Calculated properties

Formula & Space group & System & Theory & Remark & Result \\
\hline
monoclinic HfO2 & P21/c & P on O's site, threefold O site, charge -1, P relaxed off the site, no free-carrier scattering, 1e20 defects/cm³, 300 K, relaxation-time approximation & HSE06 (partly with r²SCAN force constants) + T-matrix and Boltzmann transport & the same calculation in r2SCAN missed its lab check on dopants that give free carriers; the defect's scattering is probably a little low; the host's anharmonic force constants fit less well than usual & phonon frequency (below which 50% of the heat is carried) 2.1 THz; phonon mean free path (below which 50% of the heat is carried) 34 nm \\
α-cristobalite SiO2(101) with 4.9 single silanols per nm² & - & reaction O-H* + BF3 → O-BF2* + HF (first ligand exchange), 1.63 nm² cell & r²SCAN+rVV10 & - & H-F distance at the transition state (a bond that the reaction forms) 1.59 Å; B-O distance at the transition state (a bond that the reaction forms) 1.47 Å; O-H distance at the transition state (a bond that the reaction breaks) 1.02 Å; B-F distance at the transition state (a bond that the reaction breaks) 1.51 Å; lower bound on the transition state's imaginary frequency 212 cm-1 \\